Relaxed structures from a DFT study of B on Si's site next to O on C's site in SiC (P63mc); 4H polytype

They can include metastable forms, forms that only their symmetry keeps from distorting, and reference structures, such as a clean host or a free molecule. Many lattices were held, and may come from another functional. Learned potentials proposed many of the starting structures, and made any amorphous part.

A supercell with the defect (1 B, 47 C, 1 O and 47 Si atoms, net moment 1 μB), relaxed in r2SCAN:
96
Lattice="9.2337 5.3311 0 -9.2337 5.3311 0 0 5.3311 10.0772" pbc="T T T"
Si -4.608 2.661 0.003
Si -1.538 2.692 0.002
Si 1.56 2.656 0.021
Si -9.218 5.34 0.003
Si 0.002 5.341 0
Si 3.097 5.272 0.012
Si -6.153 5.354 0.019
Si -3.121 5.378 0.01
Si 1.564 7.982 0.004
B -5.057 7.738 0.195
C -4.662 7.972 1.785
C -1.548 2.663 1.891
C 1.516 2.662 1.905
C -6.17 5.312 1.905
C -3.087 5.329 1.893
C -0.01 5.33 1.888
C 3.073 5.326 1.896
C 6.151 5.3 1.853
C -1.565 8.009 1.851
C 1.535 7.989 1.894
C 4.613 7.987 1.89
C -0.005 10.658 1.893
Si -0.007 1.778 2.525
Si -4.626 4.435 2.522
Si -1.548 4.443 2.518
Si 1.532 4.435 2.522
Si 4.603 4.394 2.48
Si -6.167 7.1 2.495
Si -3.122 7.121 2.473
Si -0.009 7.106 2.504
Si 3.079 7.101 2.527
Si 6.147 7.097 2.503
Si -1.545 9.77 2.516
Si 1.536 9.763 2.528
C -1.54 4.441 4.413
C 1.541 4.443 4.418
C -6.159 7.097 4.413
C -3.084 7.113 4.389
C -0.004 7.111 4.405
C 3.086 7.109 4.431
C 6.155 7.098 4.409
C -4.618 9.76 4.393
C -1.545 9.774 4.409
C 1.534 9.768 4.423
C 4.618 9.769 4.422
C -0.002 12.436 4.421
Si -3.078 5.338 5.021
Si 0.002 5.334 5.03
Si 3.086 5.328 5.042
Si -7.689 7.993 5.036
Si -4.623 7.991 5.029
Si -1.546 7.999 5.027
Si 1.541 7.997 5.048
Si 7.695 7.995 5.029
Si -3.09 10.655 5.037
Si -0.003 10.66 5.04
Si 3.074 10.656 5.046
Si 4.627 7.999 5.051
C 0.006 5.337 6.921
C -4.612 7.995 6.924
C -1.536 8.006 6.92
C 1.554 7.999 6.94
C 3.081 10.648 6.943
C -6.142 10.672 6.938
C -3.089 10.671 6.936
C -0.001 10.666 6.93
C 6.167 10.673 6.933
C -1.529 13.334 6.935
C 1.55 13.328 6.927
C 4.654 8.017 6.972
Si -1.522 6.238 7.549
Si 6.195 8.912 7.513
Si 1.545 6.222 7.564
Si -6.146 8.891 7.563
Si -3.08 8.894 7.56
Si 0.008 8.89 7.562
Si 3.101 8.872 7.616
Si -1.544 11.549 7.552
Si 1.546 11.548 7.562
Si -4.618 11.579 7.615
Si 4.612 11.551 7.553
Si 0.023 14.225 7.55
O 6.44 9.052 9.32
C -1.521 6.24 9.446
C 4.635 11.513 9.446
C -1.564 11.589 9.446
C 0.026 14.222 9.447
C 1.532 6.217 9.455
C 3.152 8.806 9.52
C -6.144 8.882 9.457
C -3.087 8.914 9.455
C 0.003 8.897 9.455
C 1.557 11.531 9.456
C -4.649 11.655 9.515
Si 6.194 10.728 10.069
Si -1.467 13.329 10.069

A supercell with the defect (1 B, 47 C, 1 O and 47 Si atoms, net moment 1 μB), relaxed in HSE06:
96
Lattice="9.2337 5.3311 0 -9.2337 5.3311 0 0 5.3311 10.0772" pbc="T T T"
Si -1.538 2.692 0.002
Si 1.557 2.657 0.02
Si -9.218 5.34 0.003
Si 0.001 5.343 0
Si 3.096 5.272 0.012
Si -6.154 5.351 0.019
Si -3.122 5.378 0.01
Si 1.564 7.981 0.004
Si 4.627 7.991 0.003
B -5.051 7.741 0.192
C -4.665 7.97 1.779
C -1.549 2.663 1.892
C 1.515 2.662 1.905
C -6.171 5.312 1.905
C -3.088 5.329 1.894
C -0.011 5.33 1.889
C 3.073 5.326 1.896
C 6.15 5.299 1.853
C -1.566 8.009 1.851
C 1.535 7.989 1.894
C 4.612 7.987 1.891
C -0.007 10.657 1.894
Si -0.008 1.777 2.525
Si -4.627 4.434 2.522
Si -1.548 4.442 2.518
Si 1.532 4.435 2.522
Si 4.602 4.393 2.479
Si -6.169 7.099 2.497
Si -3.123 7.121 2.472
Si -0.01 7.106 2.503
Si 3.078 7.101 2.527
Si 6.147 7.096 2.502
Si -1.546 9.769 2.516
Si 1.535 9.763 2.529
C -1.54 4.441 4.414
C 1.541 4.443 4.418
C -6.158 7.096 4.413
C -3.085 7.113 4.388
C -0.004 7.111 4.405
C 3.086 7.109 4.431
C 6.156 7.098 4.408
C -4.619 9.759 4.392
C -1.545 9.774 4.41
C 1.534 9.767 4.423
C 4.618 9.769 4.422
C -0.002 12.436 4.421
Si -3.078 5.338 5.02
Si 0.002 5.334 5.029
Si 3.086 5.328 5.041
Si -7.689 7.993 5.035
Si -4.623 7.991 5.029
Si -1.546 7.999 5.026
Si 1.541 7.996 5.048
Si 7.694 7.995 5.028
Si -3.091 10.655 5.036
Si -0.003 10.66 5.04
Si 3.074 10.655 5.046
Si 4.628 7.999 5.051
C 0.007 5.337 6.92
C -4.612 7.995 6.925
C -1.536 8.006 6.92
C 1.554 7.999 6.941
C 3.081 10.647 6.945
C -6.141 10.672 6.938
C -3.09 10.671 6.937
C 0 10.667 6.93
C 6.167 10.674 6.933
C -1.528 13.334 6.935
C 1.551 13.328 6.926
C 4.655 8.018 6.972
Si -1.521 6.239 7.549
Si 6.197 8.913 7.515
Si 0.024 14.225 7.55
Si 1.545 6.222 7.564
Si -6.146 8.892 7.563
Si -3.079 8.894 7.56
Si 0.008 8.89 7.562
Si 3.101 8.87 7.617
Si -1.544 11.549 7.552
Si 1.546 11.548 7.562
Si -4.619 11.579 7.615
Si 4.612 11.552 7.553
O 6.444 9.054 9.318
C -1.519 6.242 9.445
C 4.634 11.513 9.446
C -1.565 11.588 9.446
C 0.028 14.223 9.446
C 1.533 6.217 9.456
C 3.156 8.801 9.523
C -6.143 8.882 9.457
C -3.087 8.914 9.456
C 0.003 8.898 9.455
C 1.557 11.53 9.456
C -4.65 11.66 9.518
Si 6.196 10.729 10.068
Si -1.466 13.331 10.069

A supercell with the defect (1 B, 47 C, 1 O and 47 Si atoms, net moment 1 μB), relaxed in PBEsol:
96
Lattice="9.2337 5.3311 0 -9.2337 5.3311 0 0 5.3311 10.0772" pbc="T T T"
Si -1.539 2.69 0.004
Si 1.553 2.659 0.019
Si -9.219 5.339 0.004
Si -6.154 5.346 0.017
Si 0.001 5.345 0.001
Si 3.096 5.273 0.014
Si -3.121 5.377 0.011
Si 1.563 7.98 0.005
Si 4.629 7.988 0.005
B -5.027 7.754 0.18
C -4.664 7.972 1.764
C -1.549 2.662 1.893
C 1.518 2.661 1.904
C -6.171 5.316 1.903
C -3.088 5.328 1.895
C -0.011 5.329 1.889
C 3.072 5.327 1.897
C 6.147 5.299 1.857
C -1.566 8.007 1.856
C 1.535 7.99 1.894
C 4.611 7.988 1.891
C -0.008 10.657 1.895
Si -0.009 1.777 2.524
Si -4.626 4.433 2.521
Si -1.547 4.441 2.519
Si 1.531 4.436 2.522
Si 4.601 4.394 2.48
Si -6.168 7.1 2.502
Si -3.122 7.121 2.472
Si -0.011 7.107 2.502
Si 3.078 7.102 2.527
Si 6.146 7.095 2.501
Si -1.548 9.767 2.518
Si 1.534 9.763 2.529
C -1.539 4.441 4.415
C 1.542 4.443 4.418
C -6.155 7.097 4.412
C -3.084 7.114 4.386
C -0.003 7.112 4.405
C 3.086 7.109 4.43
C 6.156 7.098 4.407
C -4.618 9.758 4.391
C -1.545 9.775 4.411
C 1.534 9.768 4.423
C 4.618 9.769 4.421
C -0.001 12.437 4.421
Si -3.078 5.338 5.021
Si 0.002 5.334 5.03
Si 3.086 5.328 5.041
Si -7.689 7.994 5.034
Si -4.62 7.992 5.031
Si -1.545 7.999 5.026
Si 1.541 7.996 5.048
Si 4.628 7.999 5.049
Si 7.694 7.995 5.029
Si -3.091 10.656 5.037
Si -0.003 10.661 5.04
Si 3.075 10.654 5.046
C 0.007 5.337 6.921
C -4.612 7.995 6.925
C -1.536 8.006 6.92
C 1.554 7.999 6.941
C 3.081 10.646 6.945
C -6.142 10.672 6.938
C -3.092 10.672 6.938
C 0 10.666 6.93
C 6.166 10.674 6.933
C -1.528 13.333 6.936
C 1.551 13.327 6.926
C 4.652 8.016 6.966
Si -1.522 6.238 7.549
Si 6.193 8.911 7.513
Si 0.023 14.225 7.55
Si 1.544 6.222 7.564
Si -6.146 8.892 7.562
Si -3.079 8.894 7.561
Si 0.007 8.89 7.561
Si 3.101 8.869 7.615
Si -1.544 11.549 7.552
Si 1.545 11.548 7.562
Si -4.621 11.58 7.614
Si 4.611 11.552 7.553
O 6.421 9.04 9.327
C -1.519 6.24 9.445
C 4.63 11.514 9.447
C -1.564 11.584 9.446
C 0.028 14.223 9.446
C 1.535 6.219 9.457
C 3.169 8.796 9.526
C -6.141 8.884 9.457
C -3.086 8.915 9.456
C 0.006 8.899 9.455
C 1.559 11.53 9.456
C -4.648 11.674 9.521
Si 6.194 10.731 10.072
Si -1.465 13.326 10.074

A supercell with the defect (1 B, 47 C, 1 O and 47 Si atoms, net moment 1 μB), relaxed in RPBE:
96
Lattice="9.2337 5.3311 0 -9.2337 5.3311 0 0 5.3311 10.0772" pbc="T T T"
Si -1.539 2.69 0.004
Si 1.555 2.659 0.019
Si -9.219 5.339 0.004
Si -6.153 5.349 0.017
Si 0.001 5.345 0.001
Si 3.095 5.273 0.013
Si -3.121 5.377 0.011
Si 1.563 7.98 0.005
Si 4.628 7.989 0.005
B -5.035 7.75 0.184
C -4.662 7.972 1.768
C -1.549 2.663 1.893
C 1.517 2.661 1.904
C -6.17 5.315 1.903
C -3.088 5.328 1.895
C -0.011 5.329 1.889
C 3.072 5.327 1.897
C 6.147 5.299 1.858
C -1.566 8.007 1.856
C 1.535 7.99 1.895
C 4.611 7.988 1.891
C -0.008 10.657 1.895
Si -0.008 1.777 2.524
Si -4.627 4.434 2.522
Si -1.547 4.442 2.519
Si 1.531 4.436 2.522
Si 4.602 4.393 2.481
Si -6.167 7.101 2.5
Si -3.122 7.121 2.473
Si -0.01 7.107 2.502
Si 3.078 7.102 2.527
Si 6.146 7.095 2.501
Si -1.548 9.768 2.518
Si 1.535 9.763 2.529
C -1.539 4.441 4.414
C 1.542 4.443 4.418
C -6.155 7.097 4.411
C -3.084 7.114 4.387
C -0.003 7.112 4.405
C 3.086 7.109 4.43
C 6.156 7.098 4.407
C -4.618 9.759 4.391
C -1.545 9.775 4.411
C 1.534 9.768 4.422
C 4.618 9.769 4.421
C -0.001 12.437 4.421
Si -3.078 5.338 5.02
Si 0.002 5.334 5.029
Si 3.086 5.328 5.041
Si -7.689 7.994 5.034
Si -4.621 7.992 5.031
Si -1.545 7.999 5.026
Si 1.541 7.996 5.048
Si 4.628 7.999 5.049
Si 7.694 7.995 5.029
Si -3.091 10.656 5.036
Si -0.003 10.661 5.04
Si 3.075 10.654 5.045
C 0.007 5.337 6.92
C -4.612 7.995 6.925
C -1.536 8.006 6.92
C 1.554 7.999 6.941
C 3.081 10.646 6.944
C -6.141 10.672 6.938
C -3.091 10.672 6.937
C 0 10.666 6.93
C 6.166 10.674 6.932
C -1.528 13.333 6.935
C 1.551 13.327 6.926
C 4.652 8.016 6.967
Si -1.522 6.238 7.549
Si 6.193 8.911 7.511
Si 0.023 14.225 7.55
Si 1.545 6.222 7.564
Si -6.146 8.892 7.563
Si -3.079 8.894 7.561
Si 0.008 8.89 7.562
Si 3.101 8.87 7.615
Si -1.544 11.548 7.552
Si 1.545 11.548 7.562
Si -4.62 11.58 7.614
Si 4.611 11.552 7.553
O 6.412 9.035 9.331
C -1.519 6.24 9.444
C 4.63 11.515 9.446
C -1.564 11.583 9.446
C 0.028 14.223 9.445
C 1.534 6.218 9.456
C 3.167 8.799 9.524
C -6.141 8.884 9.457
C -3.086 8.915 9.456
C 0.005 8.898 9.455
C 1.559 11.53 9.455
C -4.646 11.672 9.519
Si 6.193 10.735 10.074
Si -1.462 13.324 10.075
